Calculated properties

| crystal | system | functional | remark | result |
|---|---|---|---|---|
| hydroxylated α-cristobalite SiO₂(101) (single silanols, 4.9 OH/nm²) | reaction O-GeH3* + NH3 → O-GeH2(NH2)* + H2 (co-reactant's ligand exchange; following O-H* + Ge2H6 → O-GeH3* + GeH4; the grafted Ge is bonded to one O of the surface; GeH3 = germyl), 1.63 nm² cell | r2SCAN+rVV10 | - | highest occupied level of the slab (before the step, relative to vacuum) -7.93 eV; lowest unoccupied level of the slab (before the step, relative to vacuum) -1.46 eV; change in the cell's outward dipole (at the transition state, from the surface before the step) 0.29 e Å |
| Si(100)-2×1 slab with the dangling bond of every dimer atom saturated by one H | reaction Si-H* + Ti(C5Me5)(OMe)3 → Si-Ti(C5Me5)(OMe)2* + MeOH (ligand exchange on a hydrogen-ended surface), 1.18 nm² cell | r2SCAN+rVV10 | its k-points omit Γ, so the gap may be too wide | highest occupied level of the slab (before the step, relative to vacuum) -5.26 eV; lowest unoccupied level of the slab (before the step, relative to vacuum) -3.56 eV; highest occupied level of the slab (after the step, with any gaseous product gone, relative to vacuum) -4.00 eV; lowest unoccupied level of the slab (after the step, with any gaseous product gone, relative to vacuum) -2.32 eV |